First-principles data

Au3Ba6Sb in P21/m, no. 11
functional: r²SCAN
mean Bader atomic volume of barium: 35.7 Å^3
mean Bader atomic volume of gold: 50.6 Å^3
mean Bader atomic volume of antimony: 58.4 Å^3

(H3O)2C2O2N8 in C2/m, no. 12
functional: r2SCAN+rVV10
mean Bader atomic volume of carbon: 6.5 Å^3
mean Bader atomic volume of hydrogen: 1.3 Å^3
mean Bader atomic volume of oxygen: 14.7 Å^3
mean Bader atomic volume of nitrogen: 11.3 Å^3

Co9Hf2La in R-3m, no. 166
functional: r²SCAN
mean Bader atomic volume of lanthanum: 18.7 Å^3
mean Bader atomic volume of hafnium: 13.9 Å^3
mean Bader atomic volume of cobalt: 13.5 Å^3

Sr2Rh5Zn12 in R-3m
functional: r²SCAN
mean Bader atomic volume of strontium: 18.5 Å^3
mean Bader atomic volume of rhodium: 17.7 Å^3
mean Bader atomic volume of zinc: 15.7 Å^3

Pt7CaBa2B2 in R-3m, no. 166
functional: r²SCAN
mean Bader atomic volume of barium: 22.3 Å^3
mean Bader atomic volume of calcium: 12.4 Å^3
mean Bader atomic volume of platinum: 20.7 Å^3
mean Bader atomic volume of boron: 6.3 Å^3

Au4Mg3Ge in R-3m, no. 166
functional: r²SCAN
mean Bader atomic volume of magnesium: 5.7 Å^3
mean Bader atomic volume of gold: 26.7 Å^3
mean Bader atomic volume of germanium: 17.4 Å^3

CuSr2Ge in P21/m, no. 11
functional: r²SCAN
mean Bader atomic volume of strontium: 23.4 Å^3
mean Bader atomic volume of copper: 30.9 Å^3
mean Bader atomic volume of germanium: 39.1 Å^3

AuAgHf in I4mm, no. 107
functional: r²SCAN
mean Bader atomic volume of hafnium: 14.1 Å^3
mean Bader atomic volume of silver: 18.6 Å^3
mean Bader atomic volume of gold: 22.3 Å^3

Mg3Ag12Al in P4/mmm
functional: r²SCAN
mean Bader atomic volume of magnesium: 6.2 Å^3
mean Bader atomic volume of silver: 20.5 Å^3
mean Bader atomic volume of aluminum: 12.2 Å^3

Mg2Si5N8 in Cc, no. 9
functional: r²SCAN
mean Bader atomic volume of magnesium: 5.8 Å^3
mean Bader atomic volume of silicon: 3.2 Å^3
mean Bader atomic volume of nitrogen: 17.6 Å^3

Y2Ni4IrAs3 in P-4m2
functional: r²SCAN
mean Bader atomic volume of yttrium: 14.6 Å^3
mean Bader atomic volume of nickel: 13.0 Å^3
mean Bader atomic volume of iridium: 20.3 Å^3
mean Bader atomic volume of arsenic: 18.5 Å^3

AgRuLa5 in C2/c, no. 15
functional: r²SCAN
mean Bader atomic volume of lanthanum: 30.2 Å^3
mean Bader atomic volume of ruthenium: 31.6 Å^3
mean Bader atomic volume of silver: 36.4 Å^3